First-principles data

r²SCAN+rVV10 predicts that the reaction N-H* + HfCp2Cl2 → N-Hf(C5H5)2Cl* + HCl (HfCp2Cl2 = dichlorobis(cyclopentadienyl)hafnium) at a full inhibitor layer of acetic acid (bound by AcOH + NH2* → C2H3O2* + NH3; 4.3 per nm²) on amorphous Si3N4 with 4.3 NH2 and 4.3 NH per nm² (1.16 nm² cell) (remark: a spectator ligand has slipped on or left its metal; one patch of a glass that a learned potential made; the slab has a lower form) has a transition-state Bader charge of the reacting N atom of -2.11 e, a transition-state Bader charge of the reacting H atom of 0.40 e, a transition-state Bader charge of the reacting Hf atom of 2.30 e and a transition-state Bader charge of the reacting Cl atom of -0.53 e.